I-covered Rh(111) at a coverage of 4.0 I atoms/nm², starting from the clean surface, 0.75 nm² cell by r²SCAN+rVV10 (remark: from a provisional projection; r2SCAN+rVV10's magnetism here may be an artefact) → mean ICOHP of the intact Rh–Rh back bonds before modification, for surface Rh bonded to 1 I of the added atoms -1.27 eV, final-state average ICOHP of the unbroken back bonds to Rh of surface Rh atoms having 1 added I neighbors -1.22 eV